Task: estimate the r2SCAN meta-GGA result for the point defect B_C (site 6 of 8) in TiSi7C8 (space group Cm) (1 out of 16).
Answer: total spin magnetic moment of the cell 1 μB and maximum spin magnetic moment on a single atom 0.286 μB

Q: What does GGA-PBEsol give for Ca2LaInSeS3 (space group Pm)?
A: The aggregate shear-wave velocity V_S is 2.387 km/s and the Debye temperature from elastic wave velocities is 270.6 K.

Q: What does r2SCAN meta-GGA give for a sheet of Hf2Zr3S7Se3?
A: The VBM depth below vacuum is 6.3 eV.

Q: What does HSE06 hybrid DFT give for Nb2MoSe2Te4 (space group P3m1)?
A: The electronic DOS in a window of about ±0.4 eV centered on the Fermi energy is 0.483 states/eV per atom.

Q: What does OFR2 give for the point defect V_Mo[0] in ZrMoO4 (space group Cmmm) (relative to the pure elements, supercell of 24 atoms) (remark: doubtful: it includes the strain energy of another functional's geometry)?
A: The defect formation energy is 1.6 eV.

Q: What does AK13 give for Mg2CdHf3N6 (space group P31m)?
A: The average electronic part of the relative permittivity is 6.550, the zero-frequency electronic refractive index (directional average) is 2.559 and the n_e − n_o is -0.327.

Task: estimate the BEEF-vdW result for Pd substituting for Ni in HNiOCl (space group Cm) (1 in 9).
Answer: total spin magnetic moment of the cell 14 μB and maximum spin magnetic moment on a single atom 1.529 μB

Q: What does GGA-PBEsol give for the point defect B_i[0] in NbPdCu4 (space group F-43m) (24-atom host supercell)?
A: The electronic DOS in a window of about ±0.4 eV centered on the Fermi energy is 0.472 states/eV per atom.

Task: estimate the r2SCAN meta-GGA result for the Fe2Ir(001) surface (space group Cmcm) (8.0 Å thin film) (remark: not the ground state).
Answer: magnetization M 2.1 μ_B/atom

Q: What does HSE06 hybrid DFT give for the Fr2Zn2Te3(010) surface (space group C2/m) (6.7 Å thin film) (remark: doubtful: the cell's symmetry or starting geometry may have kept it from a lower structure)?
A: The computed E_gap is 2.2 eV.

Q: What does r2SCAN meta-GGA give for the (010) surface of RhPtGe2 (space group Pmn21) (5.5 Å film)?
A: The electronic DOS in a window of about ±0.2 eV centered on the Fermi energy is 0.597 states/eV per atom.

Q: What does HSE06 hybrid DFT give for BaSr2LaRuZnO8 (space group Amm2)?
A: The computed E_gap is 2.5 eV.

Q: What does r2SCAN+D4 give for CaP (space group P-62m)?
A: The strong-absorption onset (α = 10 μm⁻¹) is 2.084 eV, the reflectance R at λ = 589 nm is 32.86 %, the refractive index at a wavelength of 589 nm is 3.602, the imaginary part of the refractive index at 589 nm is 0.530, the refractive index at a wavelength of 193 nm is 1.356 and the imaginary part of the refractive index at 193 nm is 1.846.

Q: What does DFT-LDA give for a 2D sheet of SiSSe (space group P21/c) (2 ML)?
A: The VBM depth below vacuum is 6.1 eV.

Q: What does SevenNet-l3i5 (machine-learned potential) give for LaAgZn2 (space group Fm-3m)?
A: The volume per atom is 21 Å^3/atom.

Task: estimate the rVV10 result for a 2D sheet of PbGe2Br6 (space group C2/m) (1-layer slab).
Answer: hole eff. mass (directional harmonic avg.) 1.446 m0

Q: What does GGA-PBEsol give for the point defect In_Pb in Cs2PbTe2 (space group C2/c) (1 out of 6)?
A: The total spin magnetic moment of the cell is 1 μB and the maximum spin magnetic moment on a single atom is 0.196 μB.

Q: What does GGA-PBEsol give for the point defect Cd_Tl in Na2TlInS4 (space group P2/m) (1 out of 4)?
A: The substitution energy E_sub is 0.0 eV.

Task: estimate the r2SCAN meta-GGA result for the Ag2CuSbTe4(100) surface (space group I-42m) (6.2 Å thin film).
Answer: work function 5.1 eV

Task: estimate the r2SCAN meta-GGA result for LaNi2SnP (space group P4/nmm).
Answer: formation energy per atom -0.8 eV per atom

Q: What does r2SCAN meta-GGA give for Rb4Au2O (space group C2/m)?
A: The volume per atom is 33 Å^3/atom.

Q: What does DFT-LDA give for vanadium substituting for Se (site 1 of 2) in epsilon-InSe (1 out of 16) (remark: doubtful: it includes the strain energy of another functional's geometry)?
A: The substitution energy E_sub is 4.1 eV.

Task: estimate the MS-PBEl result for the point defect Al_i[0] in YNi2Al2 (space group I4/mmm) (30-atom host supercell).
Answer: electronic DOS in a window of about ±0.4 eV centered on the Fermi energy 0.637 states/eV per atom

Task: estimate the optB88-vdW result for Sc4AuZnGa2 (space group R-3m).
Answer: electronic DOS in a window of about ±0.4 eV centered on the Fermi energy 0.753 states/eV per atom

Q: What does GGA-PBEsol give for Sr4SnPbS6 (space group C2)?
A: The hole eff. mass (directional harmonic avg.) is 1.171 m0, the median optical transition energy is 4.370 eV and the mixing energy relative to Sr2SnS3 and Sr2PbS3 in the C2/c structure is 0.119 meV/atom.

Task: estimate the HSE06 hybrid DFT result for the FeNi5Ga2(100) surface (space group I4/mmm) (9.2 Å thin film) (remark: doubtful).
Answer: spin polarisation of the electronic states near the Fermi level -1.94 %

Task: estimate the r2SCAN meta-GGA result for the Au4CuGa2(110) surface (space group Pbam) (10.9 Å thin film).
Answer: average nearest-neighbor distance 2.591 angstrom, slab thickness d between the centres of the outermost atoms 9.096 angstrom and minimum distance between any two atoms 2.526 angstrom

Q: What does PET-OMat-S (machine-learned potential) give for the point defect Cu_i[0] in Na5CuO2Te (space group P4/mmm) (relative to the pure elements, supercell of 36 atoms)?
A: The defect formation energy is 1.8 eV.

Q: What does PBEsol+DMFT give for Bi substituting for V in CV2 (space group P-3m1) (16.7% Bi)?
A: The maximum long-time d-shell magnetic moment in the paramagnetic phase is 0.143 μB and the largest instantaneous d-shell magnetic moment is 1.792 μB.

Task: estimate the GGA-PBEsol result for the point defect Er_Hf in tetragonal HfO2 (1 out of 8).
Answer: a-axis lattice constant 3.587 angstrom, c-axis length 5.151 angstrom, average distance from the dopant site to its 4 nearest neighbors 2.219 angstrom and volume change per atom 0.797 %

Q: What does HSE06 hybrid DFT give for S substituting for As in InGa5P4As2 (space group C222) (1 in 4) (remark: doubtful: it includes the strain energy of another functional's geometry)?
A: The substitution energy E_sub is 0.9 eV.

Task: estimate the r2SCAN+rVV10+SOC result for the Pb2STe(11-20) surface (space group R3m) (10.6 Å thin film).
Answer: VBM depth below vacuum 4.8 eV